First-principles data

Task: estimate the transition-state theory on rev-vdW-DF2//r²SCAN+rVV10 (no better than guessing on published processes) result for the initial uptake of Mo(CO)6 with no inhibitor on bare Mo(110) versus hydroxylated wurtzite ZnO(0001), with 5.6 bridging OH per nm² (p$_{precursor}$ = 10 Pa) (remark: this method missed its lab check on sticking probabilities; first steps on ideal surfaces, not a film's selectivity; the limits are for a further step that takes 1 s or no time; this approach missed its lab check on selectivity; uptake on Mo(110) may be too high).
Answer: lower limit of log10 of the uptake rate on Mo(110) over that on ZnO (150 °C) 5.1, lower limit of log10 of the uptake rate on Mo(110) over that on ZnO (250 °C) 5.1, lower limit of log10 of the uptake rate on Mo(110) over that on ZnO (350 °C) 5.0, upper limit of log10 of the uptake rate on Mo(110) over that on ZnO (150 °C) 6.7, upper limit of log10 of the uptake rate on Mo(110) over that on ZnO (250 °C) 9.0 and upper limit of log10 of the uptake rate on Mo(110) over that on ZnO (350 °C) 9.2